DFT results

crystal	system	theory	remark	result
O vacancy with added H near the interface of SiO₂ on the polar faces of GaN	a-SiO₂/GaN(000-1) N-face, interface 2, 1.4 Å into the a-SiO₂	r²SCAN	one site in one model; the passivant doesn't stay bonded at the defect; this method missed its lab check	O-H bond length (charge state +3) 1.042 Å; harmonic O-H stretch wavenumber (charge state +3) 2329 cm-1; anharmonic O-H stretch wavenumber (charge state +3) 1786 cm-1; harmonic O-D stretch wavenumber (charge state +3) 1696 cm-1; anharmonic O-D stretch wavenumber (charge state +3) 1389 cm-1
O vacancy with added H and OH near the interface of SiO2 on Si(001) (model 3)	d_int = 5.6 Å (in a-SiO₂, from interface #1)	r²SCAN	one site in one model; this method missed its lab check	O-H bond length (charge state 0) 0.962 Å; harmonic O-H stretch wavenumber (charge state 0) 3801 cm-1; anharmonic O-H stretch wavenumber (charge state 0) 3622 cm-1; harmonic O-D stretch wavenumber (charge state 0) 2767 cm-1; anharmonic O-D stretch wavenumber (charge state 0) 2672 cm-1
an O dangling bond (backed by one Al) with added H near the interface of amorphous Al2O3 on monolayer MoS2	0.3 Å into the amorphous Al2O3 from interface 2	r2SCAN+rVV10	one site in one model; this method missed its lab check	O-H bond length (charge state 0) 0.958 Å; harmonic O-H stretch wavenumber (charge state 0) 3869 cm-1; anharmonic O-H stretch wavenumber (charge state 0) 3700 cm-1; harmonic O-D stretch wavenumber (charge state 0) 2816 cm-1; anharmonic O-D stretch wavenumber (charge state 0) 2726 cm-1
interstitial H in amorphous InGaZnO4 of low density (4.75 g/cm³)	charge 0, as a hydroxyl whose O is bonded to Ga at 2.07 Å, Zn at 2.15 Å, In at 2.32 Å, with the next O 2.36 Å from H	r²SCAN	a learned potential made the glass	O-H bond length 0.973 Å; Bader charge of H 0.59 e
carbon on the oxygen site with added hydrogen near the interface of a-HfO₂ on a-In₂O₃	d_int = 6.4 Å (in a-In₂O₃, from interface #1)	r²SCAN	one site in one model; this method missed its lab check	O-H bond length (charge state +7) 0.982 Å; harmonic O-H stretch wavenumber (charge state +7) 3374 cm-1; anharmonic O-H stretch wavenumber (charge state +7) 3072 cm-1; harmonic O-D stretch wavenumber (charge state +7) 2456 cm-1; anharmonic O-D stretch wavenumber (charge state +7) 2298 cm-1
nitrogen on the oxygen site with added hydrogen near the interface of a-Al₂O₃ on a-InGaZnO₄	d_int = 6.5 Å (in a-InGaZnO₄, from interface #1)	r²SCAN	one site in one model; the passivant doesn't stay bonded at the defect; its depth differs with its charge; this method missed its lab check	O-H bond length (charge state +6) 0.974 Å; harmonic O-H stretch wavenumber (charge state +6) 3618 cm-1; anharmonic O-H stretch wavenumber (charge state +6) 3429 cm-1; harmonic O-D stretch wavenumber (charge state +6) 2634 cm-1; anharmonic O-D stretch wavenumber (charge state +6) 2533 cm-1
O-deficient site (V_O) with 2 H added, close to the a-SiO₂/a-InGaZnO₄ interface	d_int = 2.2 Å (in a-InGaZnO₄, from interface #2)	r²SCAN	one site in one model; the passivant doesn't stay bonded at the defect; this method missed its lab check	O-H bond length (charge state +4) 0.980 Å; harmonic O-H stretch wavenumber (charge state +4) 3446 cm-1; anharmonic O-H stretch wavenumber (charge state +4) 3176 cm-1; harmonic O-D stretch wavenumber (charge state +4) 2509 cm-1; anharmonic O-D stretch wavenumber (charge state +4) 2367 cm-1
an O vacancy with added H near the interface of amorphous HfO2 on amorphous InGaZnO4	0.8 Å into the amorphous InGaZnO4 from interface 1	r²SCAN	one site in one model; the passivant doesn't stay bonded at the defect; this method missed its lab check	O-H bond length (charge state +3) 0.981 Å; harmonic O-H stretch wavenumber (charge state +3) 3424 cm-1; anharmonic O-H stretch wavenumber (charge state +3) 3150 cm-1; harmonic O-D stretch wavenumber (charge state +3) 2492 cm-1; anharmonic O-D stretch wavenumber (charge state +3) 2349 cm-1
an O vacancy with added H near the interface of monoclinic HfO2(001) on amorphous SiO2	1.5 Å into the monoclinic HfO2 from interface 1	r²SCAN	one site in one model; the passivant doesn't stay bonded at the defect; the defect moves or rebonds away from this site; its depth differs with its charge; this method missed its lab check	O-H bond length (charge state +3) 0.969 Å; harmonic O-H stretch wavenumber (charge state +3) 3727 cm-1; anharmonic O-H stretch wavenumber (charge state +3) 3563 cm-1; harmonic O-D stretch wavenumber (charge state +3) 2713 cm-1; anharmonic O-D stretch wavenumber (charge state +3) 2625 cm-1